Calculated properties

PBE0-D3(BJ)//ωB97X-D3(BJ) predicts that gaseous IrF2Cl (name: chlorodifluoroiridium) (remark: the singlet is spin-contaminated, so the true gap is probably about twice this) has a singlet–triplet electronic energy gap (ES − ET) of 0.33 eV.
PBEsol + Landauer transport gives Sn_Al at the Σ5(310)[001] STGB in RuAl (CsCl structure) (1.18 solute atoms per nm²) (remark: the same calculation in r2SCAN missed its lab check on pure metals' clean boundaries; may not be converged) an excess specific resistance relative to the clean boundary of 0.080 fΩ m², a RA of 2.33 fΩ m², a mean electron reflectance of 75.4 % and an area-normalized Landauer conductance of 0.3234 ×10¹⁵ S/m².
transition-state theory on optB88-vdW//r2SCAN+rVV10 predicts that tetrakis(ethylmethylamido)hafnium adsorbed on AlN(0001), with NH2 on three in four of the top Al atoms and NH3 on the rest (1.00 nm² cell, gas at 10 Pa) (remark: not checked against measurements; crowded by its periodic images; the polar slab has an unscreened field) has a log10 of the fractional coverage of physisorbed or chemisorbed intact molecules in equilibrium with the gas at 250 °C, not counting reactions of -4.2.
PBEsol ΔSCF on HSE06 geometries predicts that an O atom (bonded to 2 Si at 1.65 to 1.66 Å with an angle of 137°; 2.4 Å from the defect's centre; 0.1 Å into the Si from the Si/SiO2 interface at the channel's upper face) at a Si dangling bond (backed by two Si and one O) with added Br (charge 0; 0.2 Å into the Si from the Si/SiO2 interface at the channel's upper face) in a stack of HfO2/SiO2 on a (001)-oriented silicon substrate (remark: atoms' shifts narrowly missed their lab check; one small model of the interface) has a change in the same atom's O 1s binding energy on introducing the defect of 0.15 eV, a contribution of initial-state effects to the oxygen 1s XPS shift compared with the same atom without the defect of 0.22 eV and a contribution of final-state screening to the oxygen 1s XPS shift compared with the same atom without the defect of -0.07 eV.
r2SCAN+rVV10 predicts that a full inhibitor layer of C6H6 (bound by C6H6 → C6H5* + ½ H2) on clean molybdenum (110) surface (1.54 nm² cell, 2.6 molecules per nm²) has a maximum opening diameter after the weakest-bound molecule is lost of 6.1 Å, a surface coverage θ from the molecules' van der Waals radii of 0.85, a maximum opening diameter of 1.6 Å and an average elevation of the molecules' outermost atoms above the surface of 2.9 Å.
PBEsol ΔSCF on HSE06 geometries predicts that an O atom (bonded to 2 Zn at 1.92 to 2.04 Å and 1 In at 2.04 Å; 6.6 Å into the amorphous InGaZn4O7 from the interface) in a stack of amorphous Al2O3 on amorphous InGaZn4O7 (remark: atoms' shifts narrowly missed their lab check; one small model of the interface) has an EB − ⟨EB⟩ for O 1s (average taken inside the amorphous InGaZn4O7) of -0.33 eV, an O 1s XPS shift (initial-state part, referenced to the average peak position inside the amorphous InGaZn4O7 film) of -0.33 eV and an O 1s final-state shift vs. the mean BE inside the a-InGaZn4O7 layer of 0.00 eV.
HISS predicts that a threefold-coordinated Si atom with one dangling bond and three Si neighbours, near the interface between SiO2 and Si(001) (0.7 Å into the Si from interface 2, total charge +1, reaction: Si-H + H on an anion → bare Si + H2) (remark: one path at one site in one model; an end point may not be fully relaxed; the same calculation in HSE06 missed its lab check) has a TS energy vs. isolated DB⁰ + H2(g) + h⁺ at the Si VBM of 0.32 eV and an energy of the final state with respect to the bare neutral dangling bond, a free H2 molecule and a hole at the silicon valence band maximum of -0.02 eV.
r2SCAN-D4//ωB97X-D3(BJ) gives the gas-phase silylation TiCpCl3 + SiH4 → Ti(SiH3)Cl3 + CpH (remark: not checked against measurements) a reaction enthalpy ΔHr (298 K) of 189.9 kJ mol⁻¹.
scalar-relativistic PBE0 gives an isolated pair of neutral Ta atoms (lowest electronic state found, head-on collision, by centre-of-mass energy) (remark: not checked against measurements) a turning-point distance for a collision energy of 300 eV of 0.969 Å, a turning-point distance for a collision energy of 1000 eV of 0.750 Å and a turning-point distance for a collision energy of 3000 eV of 0.573 Å.
DFT (r2SCAN) predicts that Al-terminated C15 Al2Sc(100) with a flat, clean surface (primitive surface cell) has a top-layer relaxation (negative inward) of 7.2 %.
r2SCAN on r2SCAN+rVV10 geometries predicts that the reaction Si-O + H2O → Si-OH + H-O of one molecule with one Si-O bond in silicon oxycarbide (amorphous, 9 at% C, 0 at% H, model formula Si42C10O64) (mean over 3 typical bonds) (remark: barely checked against measurements; the glass is a bond-switching model; probably about 0.2 eV too low, to judge by coupled cluster on molecules; at some sites the attacked bond doesn't fully break; at some sites it includes the molecule's move from another atom, where it may react more easily) has a barrier height from the molecule's lowest-energy configuration adjacent to the bond of 1.57 eV.
PBEsol on HSE06 geometries predicts that interstitial H in monoclinic ZrO2 (P21/c) (charge 0, spin 1/2, about C1 symmetry, nucleus: Zr with 7 O at 2.08 to 2.26 Å, 3.24 Å from the atom with the most spin) (remark: hardly checked against measurements for such a metal; this charge is never the stable one; the orbital term is left out, and may be large; the isotropic part lacks core polarization) has a ⁹¹Zr anisotropic hyperfine coupling constant b (A∥ = a + 2b) of -5.61 MHz.